First-principles data

MgMn2Cl6 (C2/m, No. 12) | r2SCAN+rVV10 (remark: not the ground state) | largest spin moment on one atom: 4.566 μB
Mn2Pd3Au6 (C2/m) | DFT-HSE06 (remark: doubtful: it includes the strain energy of another functional's geometry) | energy of formation: -0.34 eV/atom
ScHfRuNi (F-43m, No. 216) | r2SCAN+rVV10 | density of states within about 0.4 eV of the Fermi level: 0.616 states/eV per atom
RbKMnF6 (F-43m), (110) surface, 8.8 Å film | DFT-r2SCAN | electron affinity: 4.64 eV